Calculated properties

When neutral antisite silver on the tantalum sublattice in Ta$_{2}$AgAl$_{3}$ in P6$_{3}$/mmc, No. 194 (36-site supercell, all Δμ = 0 relative to the elemental phases) is calculated with hybrid DFT (HSE06) (remark: doubtful: it includes the strain energy of another functional's geometry), the defect formation energy is 2.32 eV. When the (1 1 0) facet of Fe$_{3}$CoPt$_{4}$ in P4/mmm, No. 123 (5.7 Å thick film) is calculated with DFT-PBEsol, the average DOS within approximately ±0.2 eV of the Fermi level is 1.159 states/eV per atom, the spin polarisation near the Fermi level is -50.86 % and the largest on-site spin moment is 3.184 μ_B. We ran PET-MAD-S 1.6 (machine-learned potential) on AgSn$_{4}$ in P4/nbm, No. 125 and found that its V/N is 25.7 Å³/atom. When Pd substituting for Ge in stannite Cu2CdGeSe4 in I-42m (1 in 5) is calculated with DFT (r2SCAN), the computed gap between the highest occupied and lowest unoccupied levels is 0.000 eV. We ran HSE03 on NbNi2Te2Se in P-1 and found that its average DOS within approximately ±0.4 eV of the Fermi level is 0.344 states/eV per atom. We ran BLYP on a Vac_Al^× center (14-fold site) in Al4NiIrRu2 in R-3m (relative to the pure elements, supercell of 32 atoms) (remark: doubtful: it includes the strain energy of another functional's geometry) and found that its defect formation energy is 2.75 eV. When Ga substituting for In in Sc2InAlC in P4/mmm (1 in 6) is calculated with PET-OMAD-S (machine-learned potential), the energy of substitution is -0.18 eV. We ran MS0 on Rh$_{3}$CoRu$_{3}$Ti in Pmm2, No. 25 (remark: doubtful: it includes the strain energy of another functional's geometry) and found that its formation energy from the elements is -0.12 eV atom⁻¹.